An unsupported 0.44-nm-thick nanosheet with (100) faces, made of CoSi (#198) (8-atomic-layer slab, Co/Si termination on both sides, each cut 0.87 Å above the adjacent Co/Si layer) was studied in RPBE on rescaled r2SCAN geometries (remark: the relaxation wasn't fully converged; functionals differ widely on its moments; a lower magnetic state may have been missed), where its density of states at the Fermi level equals 0.477 states/(eV atom).

Within RPBE//r2SCAN+rVV10, the reaction C (adatom) + Si (top layer) → C (top layer) + Si (adatom) (incorporation of an adatom) on bare Si(001)-(2×1) surface, biaxial strain +1.5% (lateral cell area of 2.44 nm²) (remark: not checked against measurements; a bare dimer is flat rather than buckled in some state; on this stretched face a flat dimer may be lower) is found to have an incorporation energy (negative if favourable) of -0.57 eV.

a polar o-phase (Pca21) Hf0.5Zr0.5O2 (111) film with 2 layers of metal ions and vacuum on both sides (c as the polar axis, Hf and Zr alternating plane by plane, 4 O removed from each face of the 45 Å² slab cell with 2 F added for each one) was studied in r2SCAN+rVV10 (remark: not checked against measurements; it may have no barrier to the lower form; only metastable), where its change from the bulk in the spacing between cation layers 1 and 2 (counted from the polarization's positive face) equals 5.5 %.

Within LC-ωPBE-D3(BJ)/SMD//B3LYP-D4, the aqueous cleavage of the Si-Si bond of Si(OH)3-SiH3 (a cluster model of silicon) by water (2 further explicit waters, in pure water, associative path) (remark: this method missed its lab check; the change with temperature is unreliable) is found to have a log10 of the Eyring rate per bond in s⁻¹ (80 °C, in pure water) of -4.8 and a log10 of the Eyring rate per bond in s⁻¹ (160 °C, in pure water) of -2.9.